Compound  System  Functional  Remark  Result
AlClF2 adsorbed on Al-terminated Ni2Al3(10-11)  -  r²SCAN+rVV10//rev-vdW-DF2  the same calculation in rev-vdW-DF2 missed its lab check on binding energies  harmonic ΔG_ads at 200 °C, 10 Pa -1.50 eV; harmonic ΔG_ads at 300 °C, 10 Pa -1.24 eV; harmonic ΔG_ads at 400 °C, 10 Pa -0.98 eV
CH2NH on the θ-CuAl2(101) surface terminated by Al and Cu  -  RPBE//rev-vdW-DF2  the same calculation in rev-vdW-DF2 missed its lab check on binding energies  harmonic ΔG_ads at 200 °C, 10 Pa 0.39 eV; harmonic ΔG_ads at 300 °C, 10 Pa 0.67 eV; harmonic ΔG_ads at 400 °C, 10 Pa 0.94 eV
Cu(acac)2 adsorbed on Al/Cu-terminated η2-CuAl(001) (axes b < c < a)  acac: acetylacetonate  rev-vdW-DF2  this method missed its lab check on binding energies  harmonic ΔG_ads at 200 °C, 10 Pa -3.00 eV; harmonic ΔG_ads at 300 °C, 10 Pa -2.71 eV; harmonic ΔG_ads at 400 °C, 10 Pa -2.42 eV
Al(N,N'-dimethylacetamidinate)(CH3)2 fragment on Al/Ni-terminated NiAl(110)  Me-amd: N,N'-dimethylacetamidinate  r²SCAN+rVV10//rev-vdW-DF2  the same calculation in rev-vdW-DF2 missed its lab check on binding energies  harmonic ΔG_ads at 200 °C, 10 Pa 0.13 eV
CO adsorbed on the Al/Ru-terminated RuAl(110) surface  -  RPBE//rev-vdW-DF2  the same calculation in rev-vdW-DF2 missed its lab check on binding energies  harmonic ΔG_ads at 200 °C, 10 Pa -0.75 eV; harmonic ΔG_ads at 300 °C, 10 Pa -0.53 eV; harmonic ΔG_ads at 400 °C, 10 Pa -0.30 eV